First-principles data

Crystal; Symmetry; Case; Theory; Result
MgIn2Ga2; P4/mbm; Tl substitutional on In, 1 out of 12; AM05; near-Fermi-level density of states (DOS, window half-width ≈ 0.4 eV) 0.436 states/eV per atom
Ba2CuO2F2; I4/mmm; neutral F vacancy, 35-atom simulation cell, with respect to the elemental phases; GGA-PBEsol; formation energy E_f 4.88 eV